DFT results

| Compound | Space group | System | Functional | Remark | Result | measured |
|---|---|---|---|---|---|---|
| tetragonal Be1 Ca1 Pt1 | I41md, No. 109 | - | r2SCAN+rVV10 | - | volumetric mass density 7.35 g cm⁻³; ΔE vs. competing phases 75 meV per atom; cohesive energy 4.76 eV atom⁻¹; N(EF) 0.45 per eV per atom | - |
| ⅔ SH + ⅓ SiH3 on Si(111) | - | - | VASP (PBE) | - | grafting energy E_graft -0.147 eV per site | - |
| tetragonal Eu1 Ge2 Ni2(001) surface | I4/mmm, No. 139 | - | RPBE | - | RPBE ΔE_ads(*H) -0.09 eV; RPBE ΔE_ads(*N) -0.07 eV; DFT-RPBE ΔΔE_ads(H − N) -0.02 eV | - |
| hexagonal Ca3 Ge1 O5 | P63mc, No. 186 | - | r2SCAN | - | formation energy from the elements -2.7 eV atom⁻¹ | - |
| monoclinic Ge1 La1 Rh1(20-1) surface | P21/c, No. 14 | - | r2SCAN | - | surface energy 1.0 J/m^2 | - |
| tetragonal Ba2 Mn1 Nb1 O6 | I4/mmm, No. 139 | neutral oxygen vacancy defect, at the O-rich extreme | r2SCAN | - | formation energy 4.2 eV | - |
| Cs2Ge2O3 | I213 | - | HSE06 | - | calculated band gap 2.4 eV | - |
| hexagonal P1 Rb1 S2 Ta2(0001) surface | P63/mmc, No. 194 | - | r2SCAN+rVV10 | - | work function Φ 2.4 eV | - |
| triclinic Br1 Cl1 Nb1 | P-1, No. 2 | - | HSE06+D3 | - | calculated band gap 0.9 eV | - |
| atom of cadmium dislodged from its site in a GaP lattice held at −2% strain | - | - | PBEsol Born-Oppenheimer dynamics with relativistic knock-on kinematics | - | e-beam energy at the onset of atomic displacement 294 keV | - |
| monoclinic Al1 Be3 C3 Sc1 | P21/m, No. 11 | - | r2SCAN | - | volumetric mass density 3.09 g cm⁻³; ΔE vs. competing phases 55 meV per atom; cohesive energy 5.63 eV atom⁻¹ | - |
| orthorhombic As1 O5 Ta1(010) surface | P212121, No. 19 | - | r2SCAN | - | surface energy 1.1 J/m^2 | - |
| Br\|Si3Ge1\|CN with 6×10¹² electrons per cm² | - | - | Our DFT code (LDA, rigid bands) | - | Stark contribution to the band-gap shift -123 meV | - |
| orthorhombic P2 Ti1(102) surface | Pnma, No. 62 | - | r2SCAN | - | surface energy 1.2 J/m^2 | - |
| orthorhombic Ba4 Ge4 H1 | Pmc21, No. 26 | - | r2SCAN+rVV10 | - | mean atomic volume 29 Å³/atom | - |
| hexagonal Al4 Ho1 Pr1 | P6/mmm, No. 191 | hydrogen interstitial | BEEF-vdW | 4f moments left out | binding energy of a single interstitial H atom 0.15 eV; relaxation volume of one H interstitial 0.8 Å3; change in total cell magnetisation on addition of one hydrogen atom 0.00 Bohr magnetons | - |
| orthorhombic Na4 O4 Si1 | Cmcm, No. 63 | - | r2SCAN | - | volumetric mass density 2.68 g cm⁻³; ΔE vs. competing phases 76 meV per atom; cohesive energy 4.46 eV atom⁻¹ | Na4 O4 Si1 (P-1): density = 2.5 g/cm³ |
| orthorhombic Ca2 Se3 Sn1 | Imm2, No. 44 | start: r²SCAN | G0W0 from r2SCAN | - | minimum over k of Ec(k) − Ev(k) in r2SCAN-based G0W0 2.08 eV; minimum direct gap minus fundamental gap from G0W0 on top of r2SCAN 0.04 eV | - |
| HfO2: monoclinic HfO2 with 1 O and 3 H added, in charge state −1, structure e0487e | - | - | Our DFT code (PBEsol) | - | E − E_initial -2.33 eV | - |
| tetragonal As2 Ba1 Mo2 | P4/mbm, No. 127 | - | r2SCAN | - | mean atomic volume 22 Å³/atom | - |
| SiC: 4H-SiC with 3 C and 1 O added, and 2 Si removed, structure a748c9 | - | - | Our DFT code (PBEsol) | - | E − E_initial -6.30 eV | - |
| Ba2SbH | R-3m | (0001) surface | r2SCAN+rVV10 | - | surface energy 0.3 J/m^2 | - |
| Si: silicon with 2 Sn added and 3 Si removed, structure 1195c1 | - | - | Our DFT code (PBEsol) | - | E − E_initial -0.41 eV | - |
| hexagonal Mg2 Sc1 | P63/mmc, No. 194 | - | r2SCAN | - | total magnetic moment per atom 0.2 Bohr magnetons per atom | - |